DFT results

SevenNet-l3i5 (machine-learned potential) run on orthorhombic Ga₃InAs₂Sb₂ (Amm2, #38), neutral antisite As on the Sb sublattice (next to 4 Ga), 32-atom cell, from the pure elements finished: formation energy = -0.25 eV
MACE-MPA-0 (machine-learned potential) run on tetragonal TiGeO₄ (P-42₁m, #113), neutral vacancy on the Ge sublattice, 24-atom cell, from the pure elements (remark: doubtful) finished: formation energy = 9.96 eV
MACE-MPA-0+D3(BJ) (machine-learned potential) run on cubic Ca₆N₂SbAs (Fm-3m, #225), neutral interstitial Ca, 30-atom cell, from the pure elements finished: formation energy = 2.18 eV
DFT (PBE) run on triclinic Ga₂O₃ (gallia) (P-1, #2), neutral vacancy on the O sublattice (site 1 of 3), 30-atom cell, Ga-rich finished: formation energy = 0.77 eV
PET-OMat-S (machine-learned potential) run on monoclinic Si₂CGe (Cm, #8), neutral vacancy on the Ge sublattice (site 2 of 3), 24-atom cell, from the pure elements finished: formation energy = 0.48 eV
PET-OMat-S (machine-learned potential) run on trigonal AlGa₂PSb₂ (P3m1, #156), neutral vacancy on the Al sublattice, 24-atom cell, from the pure elements finished: formation energy = 2.38 eV
optB88-vdW run on monoclinic Ge₄SSe₂Te (Pm, #6), neutral antisite Te on the Se sublattice (site 2 of 2), 32-atom cell, from the pure elements (remark: doubtful: it includes the strain energy of another functional's geometry) finished: formation energy = 0.63 eV
r²SCAN+D3(BJ)-ATM run on tetragonal Ge₅SiN₈ (I-4, #82), neutral interstitial N, 28-atom cell, from the pure elements (remark: doubtful: it includes the strain energy of another functional's geometry) finished: formation energy = 4.08 eV
DFT (PBEsol) run on rhombohedral InRh₄Hf₂Li (R-3m, #166), neutral vacancy on the Rh sublattice (next to 4 Hf, 1 In, 3 Li and 6 Rh), 32-atom cell, from the pure elements finished: formation energy = 2.56 eV
MACE-MPA-0 (machine-learned potential) run on triclinic Al₁₀CuTa (P-1, #2), neutral vacancy on the Al sublattice (next to 10 Al, 1 Cu and 1 Ta), 36-atom cell, from the pure elements finished: formation energy = 0.89 eV
DFT (PBE) run on hexagonal TaMoS₂Se₂ (P-6m2, #187), neutral antisite Mo on the Ta sublattice, 24-atom cell, from the pure elements (remark: doubtful: it includes the strain energy of another functional's geometry) finished: formation energy = 0.52 eV
PET-OMat-S (machine-learned potential) run on monoclinic Si₇C (Cm, #8), neutral antisite C on the Si sublattice (site 6 of 7), 32-atom cell, C-rich finished: formation energy = 2.58 eV
DFT (PBEsol) run on NaPt2Se3 (P63mc), neutral Pt vacancy (4-fold site), 24-atom cell, from the pure elements finished: formation energy = 1.73 eV
DFT (PBE) run on rhombohedral Al₂Hf₅C₃ (R-3m, #166), neutral vacancy on the Al sublattice, 30-atom cell, from the pure elements finished: formation energy = 2.87 eV
RPBE run on orthorhombic Zr₃HfO₈ (Amm2, #38), neutral vacancy on the Zr sublattice (site 2 of 2), 24-atom cell, from the pure elements (remark: doubtful: it includes the strain energy of another functional's geometry) finished: formation energy = 16.05 eV
DFT (r2SCAN) run on monoclinic Sn₂Si₃GeN₈ (Pm, #6), neutral interstitial Sn, 28-atom cell, from the pure elements finished: formation energy = 3.70 eV
DFT (PBE) run on MAX-phase GaMo₂C, neutral vacancy on the Mo sublattice, 32-atom cell, from the pure elements (remark: doubtful: it includes the strain energy of another functional's geometry) finished: formation energy = 0.95 eV
DFT (PBEsol) run on triclinic Pt₄S₄Se₃Te (P1, #1), neutral antisite Se on the Pt sublattice (next to 4 S and 2 Se), 24-atom cell, from the pure elements (remark: doubtful: it includes the strain energy of another functional's geometry) finished: formation energy = 1.69 eV
DFT (PBE) run on trigonal Al₅GaN₆ (P31m, #157), neutral vacancy on the N sublattice (site 1 of 3), 36-atom cell, from the pure elements finished: formation energy = 5.94 eV
DFT (PBEsol) run on tetragonal HfZrO₄ (hafnium zirconate) (P-4m2, #115), neutral vacancy on the Hf sublattice, 24-atom cell, from the pure elements finished: formation energy = 16.62 eV
DFT (PBEsol) run on SiGe (P63mc), neutral Ge vacancy (site 2 of 2), 32-atom cell, Si-rich finished: formation energy = 2.39 eV
rev-vdW-DF2 run on SnSi4C5 (R3m), neutral Cu interstitial, 40-atom cell, from the pure elements (remark: doubtful: it includes the strain energy of another functional's geometry) finished: formation energy = 5.75 eV
PET-OMat-S (machine-learned potential) run on orthorhombic NiCo₂Mn (Pmm2, #25), neutral vacancy on the Co sublattice (next to 6 Co, 4 Mn and 2 Ni), 32-atom cell, from the pure elements finished: formation energy = 1.80 eV
DFT (PBEsol) run on cubic Sn₃SiC₄ (P-43m, #215), neutral vacancy on the C sublattice, 32-atom cell, from the pure elements finished: formation energy = 1.53 eV
DFT (r2SCAN) run on monoclinic AlGaSb₂ (Pm, #6), neutral vacancy on the Ga sublattice (site 1 of 3), 24-atom cell, from the pure elements (remark: doubtful) finished: formation energy = 2.55 eV
optB88-vdW run on orthorhombic Sn₂Ag₃Li₃ (Pmm2, #25), neutral interstitial Sn, under -1% of biaxial strain in the (001) plane (on the ordered crystal's own axes), 32-atom cell, from the pure elements (remark: doubtful: it includes the strain energy of another functional's geometry) finished: formation energy = 2.22 eV
DFT (PBE) run on wurtzite CdTe (P63mc), neutral Cd-on-Te antisite, 36-atom cell, Cd-rich finished: formation energy = 1.94 eV
PBE+D3(BJ) run on monoclinic W₅S₆Se₄ (Cm, #8), neutral vacancy on the S sublattice (site 5 of 6), 30-atom cell, from the pure elements finished: formation energy = 3.50 eV
WC run on GaSe (gallium(II) selenide), neutral antisite Se on the Ga sublattice in a sheet, 36-atom cell, Se-rich (remark: doubtful: it includes the strain energy of another functional's geometry) finished: formation energy = 1.86 eV
DFT (PBE) run on orthorhombic ZnHg₃MgTe₅ (Imm2, #44), neutral antisite Zn on the Hg sublattice (site 3 of 3), 30-atom cell, from the pure elements (remark: doubtful: it includes the strain energy of another functional's geometry) finished: formation energy = -0.44 eV
DFT (PBE) run on trigonal MoWS₃Te (P3m1, #156), neutral antisite W on the Mo sublattice (site 2 of 2), 48-atom cell, from the pure elements (remark: doubtful: it includes the strain energy of another functional's geometry) finished: formation energy = 0.03 eV
DFT (PBEsol) run on tetragonal NbTa₂K₃O₉ (P4/mmm, #123), neutral vacancy on the K sublattice (site 2 of 2), 30-atom cell, from the pure elements finished: formation energy = 4.49 eV